Calculated properties

tetragonal InCr2Nb3 in P42/mmc, ISPIN = 1 by DFT (r2SCAN) → computed VBM–CBM gap 0.00 eV